Simulation summary

The $\mathrm{Ga_{Al}}$-$\mathrm{Mg_{Al}}$ complex in sapphire (Al$_2$O$_3$) (charge +1, spin 1, about C1 symmetry, nucleus: O with 4 Al at 1.88 to 2.05 Å, 7.2 Å from the atom with the most spin) was studied in r2SCAN on HSE06 geometries, where its Voronoi spin population of the atom equals 0.192 electrons. Hf(NH)F3* dissociation to Hf(NH)F2* + F* on the HfN(100) surface exposing both Hf and N was studied in rev-vdW-DF2 (remark: this method puts whole depositions too far uphill), where its reaction energy E$_{rxn}$, non-interacting separate adsorbates equals 0.70 eV.